DFT results

Sc4C2F3 in P-3m1, #164 by r²SCAN+rVV10 → CIELAB lightness L* 57, CIELAB a* -4, CIELAB b* 2, chroma (C*_ab) 5
Tm2Ni3Si5 in Ibam by r2SCAN → CIELAB lightness L* 75, CIELAB a* 1, CIELAB b* 0.00, chroma (C*_ab) 1
Cu9Ga2Ge in P4/mmm, #123 by r2SCAN → CIELAB lightness L* 89, CIELAB a* -2, CIELAB b* 15, chroma (C*_ab) 15
CsTlAgCl4 in Cmcm, #63 by r²SCAN+rVV10 → CIELAB lightness L* 27, CIELAB a* 16, CIELAB b* -9, chroma (C*_ab) 18